DFT results

1. W-Ti-Rh compound WTiRh6 (P-6m2, no. 187): PBEsol electrical resistivity at 300 K 12.7 micro-ohm cm
2. Fr2CdH4 (I4/mmm): PBEsol hole effective mass (harmonic mean over directions) 0.970 m₀, VRH shear modulus G 10.53 GPa, Hill-averaged Young's modulus 26.01 GPa, c11 33.00 GPa, c12 12.51 GPa
3. Sr2FeO2Cl2 (I4/mmm, no. 139): r2SCAN+rVV10 mean density of states in a window of roughly ±0.2 eV centred on EF 0.196 states/eV per atom, spin polarization near the Fermi level -70.50 %, maximum spin magnetic moment on a single atom 3.252 μB
4. Mg2NbZn3 (P4/mmm): HSE06 V/N 17.0 A^3/atom
5. NaTaN2 (I-42d): r²SCAN cell parameter a 5.331 Å, c-axis lattice parameter 8.791 Å, density 6.166 g cm⁻³, avg. NN distance rNN 2.076 Å
6. Pd-Pt-Bi compound PdPt2Bi2 (R-3m, no. 166), biaxial ε∥ = +1%, (0001) plane: OFR2 V/N 21.2 A^3/atom
7. hafnium platinum sulfide HfPtS2 (R-3m, no. 166): HISS mean density of states in a window of roughly ±0.2 eV centred on EF 0.310 states/eV per atom, average band velocity magnitude at EF 3.567 10⁵ m/s
8. Ti-Zn compound TiZn3 (P4/mmm, no. 123): LDA (remark: doubtful) average band velocity magnitude at EF 5.021 10⁵ m/s
9. Ni2Al3 (P63/mmc): r²SCAN density 4.537 g cm⁻³, avg. NN distance rNN 2.384 Å, cell parameter a 3.914 Å, c-axis lattice parameter 10.95 Å, average distance from the Al site to its first coordination shell 2.558 Å; vs expt.: Ni2Al3 (P-3m1): density 4.9 g/cm³
10. cubic monocalcium silicate perovskite (Pm-3m, no. 221), -1% axial strain in the [001] direction: DSH theoretical Eg 7.36 eV
11. YTiGe (P4/nmm): HSE06 lowest optical phonon frequency at Γ (imaginary shown as negative) 115.3 cm^-1
12. calcium indium chloride CaInCl3 (Cmcm, no. 63), cell parameters taken from CaInBr3: PBEsol theoretical Eg 3.35 eV
13. Hf2Zr2S5Te3 (Pm): rVV10 V/N 26.5 A^3/atom
14. CuSiPS (R3m): HSE06 theoretical Eg 0.96 eV
15. Ba2Sr2AsSbCl2 (P2/m, no. 10): PBEsol V/N 34.6 A^3/atom
16. cobalt aluminum silicide Co2Al2Si (P-3m1, no. 164), +1% axial strain in the [0001] direction: HSE06 V/N 12.6 A^3/atom
17. Rh-Al compound Rh3Al (P4/mbm, no. 127): HSE06 theoretical Eg 0.00 eV
18. Ti4C3N (Cmmm, no. 65): PBEsol mean density of states in a window of roughly ±0.2 eV centred on EF 0.228 states/eV per atom
19. lutetium nitride Lu3N2 (P-3m1, no. 164): HSE06 V/N 16.7 A^3/atom
20. Fr2GeCl4 (I4/mmm, no. 139): r²SCAN ΔHf -1.68 eV per atom
21. V-Au compound V8Au (I4/mmm, no. 139), biaxial ε∥ = +2%, (001) plane: HSE06 V/N 13.7 A^3/atom
22. Pt-Au-In compound Pt2AuIn (P4/mmm, no. 123): LDA V/N 16.2 A^3/atom
23. NaBaAgSnS4 (I-4, no. 82): PET-OMat-S (machine-learned potential) ΔHf -0.98 eV per atom
24. strontium cadmium iodide Sr2CdI6 (C2/m, no. 12), cell parameters taken from Sr2MgI6: rVV10 lowest optical phonon frequency at Γ (imaginary shown as negative) 13.20 cm^-1
25. Ti-Li-Pt-Cu compound Ti8LiPtCu2 (C2/m, no. 12): r2SCAN+SOC mean density of states in a window of roughly ±0.4 eV centred on EF 0.716 states/eV per atom, E_mix (ref. Ti4LiCu and Ti4PtCu, both Cmmm) 1.287 meV atom⁻¹
26. K3CuO2 (Ibam): HSE06 (remark: without LO-TO splitting) highest-frequency Γ mode without LO–TO splitting 525 cm^-1
27. Cs2GeF2Cl4 (I4/mmm): optB88-vdW V/N 26.7 A^3/atom
28. Zr2Al (I4/mcm), +3% uniaxial strain along [100]: EAM (force field) (remark: without LO-TO splitting) highest-frequency Γ mode without LO–TO splitting 358 cm^-1
29. B2 HfNi: LDA V/N 15.0 A^3/atom
30. rubidium sodium hydride Rb4NaH5 (R-3m, no. 166): optB88-vdW theoretical Eg 2.59 eV
31. Ta-Nb-Au-In compound TaNb2Au6In3 (Cmmm, no. 65): HSEsol mean density of states in a window of roughly ±0.4 eV centred on EF 0.336 states/eV per atom
32. TiGeSi (C2/m, no. 12), cell parameters taken from MoGeSi: LDA theoretical Eg 0.00 eV